Computed values

InGaZnO4 with an amorphous structure, O atom (bonded to 1 In, 1 Ga and 2 Zn; 3.28 Å from the defect) at an O vacancy holding two H (charge +2; as one H on metal and a hydroxyl; the missing O was bonded to 2 In and 1 Ga; nearest metals Ga at 1.8 Å, In at 2.1 Å, In at 3.0 Å, Ga at 3.7 Å and Ga at 3.7 Å) by r2SCAN meta-GGA (remark: such values missed their lab check; a learned potential made the glass) => ¹⁷O QCC (C_Q) 3.55 MHz, η (EFG) 0.30